First-principles data

crystal	symmetry	case	theory	remark	result
CoSi2 (cobalt disilicide)	Fm-3m, #225	Bi_Si	r2SCAN	-	Bader charge on Bi 0.28 e; local magnetic moment on Bi 0 μB; relaxation volume 14.5 Å3; shortest Bi-Co interatomic distance 2.45 Å; shortest Bi-Si interatomic distance 2.79 Å
ordered Mg0.25Zn0.75Se	P-43m, #215	La_Zn, an ordered alloy	HSE06	-	d_NN(La–Se) at q = +1 2.82 Å; Δr(La) from the lattice site, q = +1 0.04 Å
Pd2Si (palladium silicide)	P-62m, #189	Al diffusing by the vacancy mechanism, on Pd's site, paired with a vacancy of Pd	PBEsol on r²SCAN geometries	not checked against measurements; activation energies built on it missed their lab check	migration energy in the (001) plane 1.26 eV; upper bound on the barrier to 3D long-range migration, E_m 1.67 eV; highest saddle-point energy for solute jumps, relative to the most stable solute–vacancy pair 0.50 eV
alpha-quartz silicon dioxide	P3_221, #154	F_O-Zr_Si, charge 0, spin 1/2, about C1 symmetry, nucleus: O with 1 Si at 1.60 Å and 1 Zr at 1.93 Å, 1.93 Å from the atom with the most spin	DD-PBE0 on HSE06 geometries	this charge is never the stable one	¹⁷O isotropic hyperfine coupling constant 4.25 MHz; anisotropic ¹⁷O hyperfine coupling constant b (A∥ = a + 2b) -0.98 MHz; ¹⁷O quadrupole coupling constant -2.42 MHz; net spin within the atom's Voronoi cell 0.020 electrons
Ti replacing Sc at the Σ = 3 (112)[1-10] symmetrical tilt grain boundary in Cu3Au-type Al3Sc	-	1.22 solute atoms per nm²	r²SCAN + Landauer transport	this method missed its lab check on pure metals' clean boundaries; may not be converged	change in specific resistance relative to the clean grain boundary 0.040 fΩ m²; areal resistance 1.81 fΩ m²; mean reflection coefficient for electrons 50.5 %; areal Landauer conductance 0.2784 ×10¹⁵ S/m²
HCOOH* → HCOO* + H* on Ru(0001) already carrying 5.9 × 10¹⁴ Cl adatoms/cm²	-	1.02 nm² cell	harmonic transition-state theory on rev-vdW-DF2	this method missed its lab check on clean surfaces' barriers; any barrier to entering the layer is left out	decadic logarithm of the reactive sticking coefficient at 300 °C in the absence of blocking by the layer 0.0
amorphous Ga-Zn-O with Ga:Zn = 2:1	-	13 O atoms (those within 4 Å of the defect) at an O vacancy (charge +2; the missing O was bonded to 2 Ga and 2 Zn; nearest metals Ga at 2.2 Å, Zn at 2.4 Å, Ga at 2.4 Å, Zn at 2.7 Å and Zn at 2.8 Å)	r2SCAN	not checked against measurements; a learned potential made the glass; without the cell's charged background, about 0.2 eV higher per unit of positive charge	mean O 1s ΔBE (initial state, same atoms, defective minus defect-free) 0.26 eV
Si (silicon)	-	B_Si-Ga_Si, charge 0, atom: Si with 3 Si at 2.34 to 2.37 Å and 1 Ga at 2.41 Å, 2.4 Å from the defect	HSE06 ΔSCF on r²SCAN geometries	such values missed their lab check; the ground state's spin is unsure; HSE06 may give another structure; one k-point can split like atoms by about 0.3 eV; the frozen core may make Si's shifts 10 to 20% too large	Si 2p binding energy shift with respect to the pristine bulk -0.53 eV